Computed values

- half-Heusler HfPtPb in F-43m, (110) surface, 9.1 Å film: r2SCAN+SOC vacuum work function 4.22 eV
- VMn2Al5 in I4/mmm, (1 0 0) facet, film thickness 5.7 Å: PBEsol computed energy band gap 0.00 eV
- FrPbCO3F in P-6m2, neutral Fr vacancy, 28-atom cell: r2SCAN mean radial shift ⟨Δr⟩ of the defect's first neighbours (negative if inward) 0.014 Å, largest displacement of a host atom 0.257 Å
- YbAl2Ge2, (0001)-cut slab, ≈14 Å thick, Al → Ga substitution at the outermost Al sites: PBEsol mean NN distance 2.574 Å, thickness d from the bottommost to the topmost atom 11.28 Å, shortest interatomic distance between a substituted site and the remainder of the film 2.440 Å
- CdZn4S5 in Cm, V_S[0] defect (site 2 of 5), 30-atom cell, chemical potentials of the pure elements: r2SCAN+rVV10 formation energy 3.70 eV
- Ta4VMn5 in P4/mmm, (101) surface, 11.7 Å film: HSE06 vacuum work function 3.81 eV
- YNbSn in P4/nmm: PBEsol computed energy band gap 0.00 eV
- Ti2RhCuAl8 in P4/mmm, Hg_Al defect (next to 5 Al, 2 Rh and 2 Ti), substituted fraction x = 1/16: r2SCAN substitutional energy 0.57 eV
- GdCuGe in P63/mmc, (11-20) facet, film thickness 4.2 Å: PBEsol+SOC vacuum work function 3.88 eV
- In3Sn in Pm-3m, neutral In vacancy, 32-atom cell, In-rich: LDA (remark: doubtful: it includes the strain energy of another functional's geometry) formation energy 0.52 eV
- Ru6Pt in R-3m, (10-11) facet, film thickness 9.3 Å: HSE12s (remark: doubtful: it includes the strain energy of another functional's geometry) specific surface energy 3.02 J/m2
- Ti2W5 in R-3m, Ta_W defect (next to 6 Ti and 8 W), 20% Ta substitution: r2SCAN+SOC DOS within ~0.4 eV of EF 0.940 states/eV per atom
- BaLaSb in I4/mmm: r2SCAN+SOC DOS within ~0.4 eV of EF 1.056 states/eV per atom
- InSbTe2, Se_Te defect (5-fold site) in a sheet, substituted fraction x = 1/16: HSE06 (remark: doubtful: it includes the strain energy of another functional's geometry) substitutional energy -0.26 eV
- BaBiS2F in P4/nmm: HISS+SOC electron effective mass 0.19 m_e
- Be2Cd2Zn3S7 in Cm, In_Cd defect (site 2 of 2), substituted fraction x = 1/6: vdW-DF2 (remark: doubtful: the moment doesn't fit the electron count, so bands are partly filled on this k-mesh) net spin magnetic moment per cell 0.891 Bohr magnetons, max. atomic spin moment ms 0.223 Bohr magnetons
- Ru4Ir5 in I4/mmm: PET-OMAD-S (machine-learned potential) minimum optical phonon frequency ω_min at the Γ point (imaginary modes negative) 125.3 1/cm
- Cu3AgSn2S4Se2 in P1: PBE0 (remark: doubtful: the step to a band edge, which was taken from another method's bands, may not hold here) computed energy band gap 1.20 eV
- Rb2PdSe2 in Immm, (1 0 0) facet, film thickness 3.8 Å: PBEsol vacuum work function 3.39 eV
- Ga4B2As3Sb3 in P3m1: MACE-MPA-0 (machine-learned potential) enthalpy of formation 0.15 eV per atom
- Mg4ZnGa in P4/mmm, (1 1 0) facet, film thickness 11.5 Å: r2SCAN+rVV10 computed energy band gap 0.00 eV
- Ni2AlO4 in I41/amd, Sn_Al defect, substituted fraction x = 1/4: LDA DOS within ~0.4 eV of EF 0.595 states/eV per atom, spin polarization near EF 51.56 %, net spin magnetic moment per cell 12.93 Bohr magnetons, max. atomic spin moment ms 1.234 Bohr magnetons
- Ti2VC in P63/mmc: vdW-DF3-opt2 DOS within ~0.2 eV of EF 1.114 states/eV per atom
- BaMgAg2In in I-4m2: r2SCAN a-axis length 4.589 Å, unit-cell edge length c 12.62 Å, density ρ 6.151 g/cm3, mean NN distance 3.002 Å, shortest interatomic contact 2.866 Å